DFT results

Formula; Symmetry; Case; Theory; Remark; Result
Sc substituting for one Ni atom at a depth of 4.3 Å in Al-terminated NiAl(100); -; -; BEEF-vdW on rescaled rev-vdW-DF2 geometries; "the same calculation in rev-vdW-DF2 missed its lab check on pure metals; the clean slab may be magnetic"; substitution energy of Sc for Ni relative to solid Sc and ferromagnetic bulk Ni 2.06 eV
amorphous oxide of Ga and Zn in the atomic ratio 1:2; -; Ga atom (bonded to 4 O at 1.81 to 1.89 Å) (the lower in coupling of 2 such), sample 4, generated by quenching, no defect introduced; HSE06 on r2SCAN geometries; "such values missed their lab check; a learned potential made the glass"; ⁷¹Ga quadrupolar coupling constant C_Q -12.7 MHz
β-Si3N4(10-10) with surface densities of 4.5 nm⁻² for NH2 and 4.5 nm⁻² for NH; -; gain peak (mostly the N-H stretch of NH bonded to two Si) in the infrared difference spectrum (after less before, reacting groups only, field normal to the surface, 20 cm-1 line width) of the step N-H* + HfCl4 → N-HfCl3* + HCl, slab model with a cell area of 1.3 nm²; r2SCAN+rVV10; "such values missed their lab check in r2SCAN+rVV10; the product may have lower forms"; harmonic wavenumber 3565 1/cm
bare Al(111); -; ordered monolayer of the phosphonic acid C6H7O3P (R-PO(OH)2 → RPO3H* + ½ H2, R = phenyl), 4.15 molecules per nm², 2 per cell; r2SCAN+rVV10 on rev-vdW-DF2 geometries; "not checked against measurements; a thicker slab binds a little more weakly"; reaction energy per molecule relative to the uncoated surface and gas-phase molecules (negative = favorable) -2.83 eV
otherwise H-covered InN(0001); -; reaction GaCH3(g) + NH2* → NH(GaH(CH3))* (insertion in a surface bond) at a surface In atom, H on three top atoms in four, a neighbouring In bears H, 1.30 nm² cell; transition-state theory on RPBE//r2SCAN+rVV10; "not checked against measurements; its electronic state is in doubt; the path was followed in a higher electronic state; the surface has already gained unpaired spins; the surface rearranged as it relaxed"; "log10[k(400 °C)/s⁻¹], starting from the adsorbed state 3.7; log10[k(550 °C)/s⁻¹], starting from the adsorbed state 5.5; log10[k(700 °C)/s⁻¹], starting from the adsorbed state 6.8"
cubic SrTiO3 (Pm-3m) containing 1.0×10²¹ cm⁻³ substitutional H on O sites (2.08% site fraction); -; neutral dopants in a periodic supercell, undoped r2SCAN lattice parameters, without SOC; LAK on r2SCAN geometries; not checked against measurements; "Fermi-surface band velocity as a fraction of the undoped band's, corrected for folding by the dopant superlattice 0.95; unfolded spectral weight at the Fermi level 98 %; H-derived fraction of the band at the Fermi level E_F 0.0 %; pre-doping band weight on the replaced atom at E_F 0.0 %"
polar orthorhombic (Pca21) Hf0.5Zr0.5O2 with Ba on 3.12% of the cation sites and compensating vacancies on 1.56% of the O sites; -; ε_xx = ε_yy = -1% referred to the polar phase's (111) plane, this phase's own lowest-energy orientation, one SQS realization, Zr16Hf15BaO63; r2SCAN+rVV10; -; "average Bader charge of Ba 1.52 e; average Bader charge of Hf 2.72 e; average Bader charge of Zr 2.68 e; average Bader charge of O -1.35 e"
H diffusion away from the bulk at the Si-terminated ZrSi2(021) surface; -; axes c < a < b, 1.6 H atoms/nm², from its most stable site 2.58 to 5.16 Å deep to that up to 2.58 Å deep; BEEF-vdW on rescaled rev-vdW-DF2 geometries; not checked against measurements; overall classical barrier height (ZPE excluded) 0.23 eV
Pca2₁ HfO2:N (3.12% anion-site substitution, 1.56% of O sites vacant for charge compensation); -; (001) thin film biaxially strained by 0%, Hf32O61N2 simulation cell, single-domain state, x_1 along the long axis, x_3 along P measured from fluorite; LDA; not checked against measurements; "elastic constant C44 91 GPa; elastic constant C55 96 GPa; elastic constant C66 133 GPa"
N2H4/Mo(110) with 2.3 EtCp nm⁻² preadsorbed; -; periodic surface cell of 1.75 square nanometres; RPBE//rev-vdW-DF2; "the same calculation in rev-vdW-DF2 missed its lab check on clean surfaces; the clean surface's cell may differ in width"; change in adsorbate binding energy from the clean surface (positive = weakened, negative = strengthened) 0.89 eV
the gas-phase ligand exchange WH3(O)Cl + BH3 → WH4(O) + BH2Cl; -; -; ωB97M-V//ωB97X-D3(BJ); not checked against measurements; "298 K reaction enthalpy 92.9 kJ mol⁻¹; Gibbs free energy of reaction at 100 °C and 1 bar 86.4 kJ mol⁻¹; Gibbs free energy of reaction at 200 °C and 1 bar 84.8 kJ mol⁻¹; Gibbs free energy of reaction at 300 °C and 1 bar 83.2 kJ mol⁻¹; Gibbs free energy of reaction at 400 °C and 1 bar 81.6 kJ mol⁻¹"
Si-Si bond cleavage in Si(SiH3)F2-SiH3 (a cluster model of silicon) by OH⁻ in aqueous solution; -; no extra explicit H2O, [etchant] = 1 M, associative mechanism; ωB97M-V/SMD//B3LYP-D4; "this method missed its lab check; the change with temperature is unreliable; with so few waters the barrier may be far off"; "activation free energy at 80 °C (largest rise from the reactants or any earlier minimum) 34.2 kJ mol⁻¹; base-10 logarithm of the per-bond Eyring rate in s⁻¹ at 80 °C and an etchant concentration of 1 mol L⁻¹ 7.8"
Si2N2O; Cmc21; vanadium (V, which isn't a vacancy) on Si's site, net spin 2 μB at charge -1 and 3 μB at charge -2; r2SCAN; "one charge would lose its carrier to a band; such values missed their lab check"; "relaxation energy in charge state -1, from the equilibrium geometry of charge state -2 1.05 eV; Huang–Rhys factor in charge state -1, starting from the geometry of charge state -2 23; ħω_eff, charge state q = -1, along the -1/-2 configuration coordinate 38 meV; relaxation energy in charge state -2, from the equilibrium geometry of charge state -1 0.90 eV; Huang–Rhys factor in charge state -2, starting from the geometry of charge state -1 20; ħω_eff, charge state q = -2, along the -1/-2 configuration coordinate 36 meV"
HfSiO4; I4_1/amd; V_O-La_Hf, charge -2, spin 1/2, about Cs symmetry, nucleus: Si with 3 O at 1.70 to 1.72 Å, 2.99 Å from the atom with the most spin; DD-PBE0 on HSE06 geometries; -; Voronoi atomic spin population ρ 0.136 electrons
α-cristobalite SiO2(101) with 4.9 single silanols per nm²; -; "reaction Ge-O-H* + Sn(NMe2)4 → Ge-O-Sn(NMe2)3* + HNMe2 (next cycle's ligand exchange; following O-H* + GeCl4 → O-GeCl3* + HCl and then O-GeCl3* + H2O → O-GeCl2(OH)* + HCl and then O-GeCl2(OH)* + H2O → O-GeCl(OH)2* + HCl and then O-GeCl(OH)2* + H2O → O-Ge(OH)3* + HCl; the grafted Ge is bonded to one O of the surface), 1.63 nm² cell"; HSE06-D3(BJ)//r2SCAN+rVV10; not checked against measurements; "binding energy of the reactant to the surface (negative if bound) -1.58 eV; energy of the separated products relative to the separated reactants -1.16 eV; energy of the separated products relative to the separated reactants for the best site identified -1.44 eV; ΔE (separated reactants → adsorbed products, before desorption) -1.83 eV; desorption energy of the gaseous byproduct 0.67 eV"
cubic La2O3; Ia-3; Cu_i center; r2SCAN with HSE06 band edges; "a lower state may be missing; the carriers may be the host's own; a further charge may be stable"; "highest thermodynamically stable charge state 3 e; q_min (lowest stable charge state) -1 e"